Calculated properties

We ran r2SCAN+rVV10 on ordered HgTe₀.₂₅S₀.₇₅ (Pmn2₁) and found that its ρ is 7.70 g/cm^3, its E_hull (compound itself excluded from the hull) is 46 meV atom⁻¹, its E_coh is 2.01 eV per atom and its N(EF) is 0.00 per eV per atom. When ZrCs₂F₆ (P3̄m1) is calculated with r²SCAN, the ρ is 4.43 g/cm^3, the E_hull (compound itself excluded from the hull) is -36 meV atom⁻¹ and the E_coh is 5.06 eV per atom. We ran r²SCAN on Mn3Ga (I4/mmm) and found that its ρ is 6.73 g/cm^3, its E_hull (compound itself excluded from the hull) is -32 meV atom⁻¹, its E_coh is 3.29 eV per atom and its N(EF) is 0.62 per eV per atom. In the lab, it shows a density of 7184 kg/m³, or 7.184 g/cm³ (tetragonal, 300 K, from X-ray cell). We ran r2SCAN+rVV10 on SiTe (Fm3̄m) and found that its ρ is 5.42 g/cm^3, its E_hull (compound itself excluded from the hull) is 333 meV atom⁻¹, its E_coh is 3.41 eV per atom and its N(EF) is 0.21 per eV per atom. When RbBS₂ (R3̄c) is calculated with r2SCAN+rVV10, the ρ is 2.51 g/cm^3, the E_hull (compound itself excluded from the hull) is -39 meV atom⁻¹ and the E_coh is 4.34 eV per atom. We ran r²SCAN on Ga₃Mn₅ (Cmmm) and found that its ρ is 7.10 g/cm^3, its E_hull (compound itself excluded from the hull) is 25 meV atom⁻¹, its E_coh is 3.26 eV per atom and its N(EF) is 0.58 per eV per atom. We ran r2SCAN+rVV10 on SnSrS₃ (Pnma) and found that its ρ is 4.45 g/cm^3, its E_hull (compound itself excluded from the hull) is -23 meV atom⁻¹ and its E_coh is 4.27 eV per atom. We ran r2SCAN+U on FeLiSiO₄ (Pc) and found that its ρ is 3.10 g/cm^3 and its E_hull (compound itself excluded from the hull) is 82 meV atom⁻¹.